Cs2Sn2O3 [I213, No. 199]
functional: r2SCAN+rVV10
formation energy: -1.63 eV/atom

ordered Sn0.5Ge0.5Se0.5S0.5 [Pmn21, No. 31]
functional: rev-vdW-DF2
formation energy: -0.40 eV/atom

Te2O5 [C2/c, No. 15]
functional: HSE06
formation energy: -0.79 eV/atom

Zr3TaNi2 [Fd-3m, No. 227]
functional: r2SCAN
formation energy: -0.22 eV/atom

Mn4Ti3Ge2O18 [C2/m, No. 12]
functional: r2SCAN+U
formation energy: -2.32 eV/atom

ScTaCN [P4/mmm, No. 123]
functional: r2SCAN
formation energy: -1.39 eV/atom

Ni6Zr7S14 [P3, No. 143]
functional: r2SCAN
formation energy: -1.43 eV/atom

LiPt2Al4 [P4/mmm, No. 123]
functional: r2SCAN
formation energy: -0.94 eV/atom

MgAlBO4 [Imma, No. 74]
functional: r2SCAN
formation energy: -2.71 eV/atom

SrMg2Mo3O12 [R-3c, No. 167]
functional: r2SCAN
formation energy: -2.55 eV/atom

ScTi3Mo2C6 [R-3m]
functional: r2SCAN
formation energy: -0.69 eV/atom

Ba6Sn2NBr [I4/m, No. 87]
functional: r2SCAN
formation energy: -1.00 eV/atom

Y2AlTeSeBr3Cl2 [C2/c, No. 15]
functional: r2SCAN
formation energy: -1.90 eV/atom

NaMn2Te3 [P63/mmc]
functional: r2SCAN
formation energy: -0.67 eV/atom

PdIr3O8 [Cmmm, No. 65]
functional: r2SCAN
formation energy: -0.83 eV/atom

FeRu2Al4Si [P4/mmm, No. 123]
functional: r2SCAN
formation energy: -0.51 eV/atom

Ti6Os5Zn [P4/mmm, No. 123]
functional: PBEsol
formation energy: -0.62 eV/atom

tetragonal ReSi2
functional: PBEsol
formation energy: -0.28 eV/atom
lab value: formation enthalpy = -0.312 eV/atom (tetragonal, 298 K, uncertainty 31.4 kJ/mol)

Pd2P2O7 [C2/c]
functional: r2SCAN
formation energy: -1.64 eV/atom

NaGeB6 [Cmcm, No. 63]
functional: r2SCAN
formation energy: -0.01 eV/atom

cubic GeTe [Fm-3m, No. 225]
functional: r2SCAN+rVV10
formation energy: -0.02 eV/atom
lab value: GeTe (R3m): formation enthalpy = -0.173 eV/atom (298 K)

Sc7As4Te3 [R-3m, No. 166]
functional: PBEsol
formation energy: -1.41 eV/atom

Ca2SnO4 [Pbam]
functional: r2SCAN
formation energy: -2.73 eV/atom

La2YTa2NbO12 [C2/c, No. 15]
functional: HSEsol
formation energy: -3.40 eV/atom